Calculations on Ca2 Se2 Sr1 Te1 (space group Cm) with optB88-vdW (remark: doubtful: it includes the strain energy of another functional's geometry) yield an energy of mixing from SrCa2Te3 and SrCa2Se3 in the P-3m1 structure of 24.27 meV/atom.